Calculated properties

formula, space group, case, theory, remark, result
Si(100)-(2×1) with the dangling bond of every dimer atom saturated by one Br, -, "C atom (in CH3; bonded to 3 H, and to Si of the surface) of reacted GaMe3 (split into C2H6BrGa (with Br from the slab, with no bond to the surface) and CH3 (on Si)), surface concentration Γ = 0.85 nm⁻²", PBEsol ΔSCF on r2SCAN+rVV10 geometries, "its lab check passed, but had no case like this; other products may be lower", "C 1s core ionization energy (relative to the vacuum level of the surface with no adsorbate, calibrated using one experimental peak) 288.93 eV"
gas-phase reaction Hf(NEtMe)(OMe)3 → HfH(OMe)3 + MeN=CHMe, -, -, transition-state theory on PBE0-D3(BJ), not checked against measurements; the saddle lies below the separated products, log10(k∞/s⁻¹) at 300 °C -2.9; log10(k∞/s⁻¹) at 400 °C -0.5
wurtzite ZnO, P6₃mc, "substitutional N on the O site, 1 × 10²⁰ cm⁻³ neutral defects, each with 1 unpaired spin", r2SCAN + T-matrix and Boltzmann transport, this method missed its lab check; leaves out scattering by the defect's spin or reorientation; the change in the bonds probably reaches beyond the atoms calculated, 300 K lattice thermal conductivity k⊥c 40.4 W/m·K; lattice contribution to the thermal conductivity in the c direction at 300 K 44.8 W/m·K
"intermediate 3 for water attack on the Si–N bond of Si(NHSiH₃)₂(NH₂)–NHSiH₃ (model cluster for SiNₓ) with NH₃ assistance, in water", -, "3 further explicit waters, etchant at 1 mol/L, associative path; at this point: adduct", ωB97M-V/SMD//B3LYP-D4, -, WBI of the Si–N bond to the leaving group 0.42; intrinsic atomic orbital partial charge on the central silicon atom 1.72 e; net atomic charge of the leaving N from IAO population analysis -0.94 e; Wiberg bond index (WBI) for the new Si-O bond 0.79